Simulation summary

With r²SCAN+D4, we obtain for HgSb₂O₆ in P3̄1m a net spin moment of 0.0 μ_B/atom.

Calculations on Rb₃Ca₂SbO₆(0 0 1) surface in C2/m with DFT (r2SCAN) yield a surface energy σ of 0.6 J/m2.

Calculations on Rb₃NbTeS₃ in Pnma with hybrid DFT (HSE06) yield a calculated energy band gap of 2.9 eV.

Calculations on Li₂Ir₂Zn₃Ga(1 1 1) surface in Pn3̄m with DFT (r2SCAN) yield a surface energy σ of 1.2 J/m2.

Calculations on Ti₂Co₅Al in I4₁/amd with DFT (r2SCAN) yield an average volume per atom of 12 Å³ per atom.

Calculations on LiMg₁₄InSeS₁₅ in P4mm with hybrid DFT (HSE06) yield an average volume per atom of 18 Å³ per atom.

Calculations on CuBeTe₂ in R3m with DFT (r2SCAN) yield a ħω_p (minimum over directions) of 3.00 eV, an ω_p (maximum over directions) of 3.90 eV, a plasma energy along the a direction of 3.90 eV, an unscreened plasma frequency along b of 3.90 eV, a Drude plasma frequency for E ∥ c of 3.00 eV and a √⟨v_F²⟩ of 5.39 10⁵ m/s.

Calculations on Al(TeO3)(OH) in P21/m with hybrid DFT (HSE06) yield a calculated energy band gap of 4.6 eV.

With DFT (r2SCAN), we obtain for PdPtSi₂ in Pmc2₁ a mass density of 9.95 g/cm3, a decomposition energy (negative if stable) of 14 meV atom⁻¹, an atomization energy per atom of 5.38 eV per atom and a total DOS at the Fermi energy of 0.25 per eV per atom.

With DFT (r2SCAN), we obtain for Li₂MgSiTe₂Se₂ in Pc an average volume per atom of 27 Å³ per atom.

With r²SCAN+rVV10, we obtain for NaAlTe₂ in I4̄2d a net spin moment of 0.0 μ_B/atom.

With DFT (r2SCAN), we obtain for orthorhombic TmAlO₃ a formation enthalpy of -3.7 eV per atom.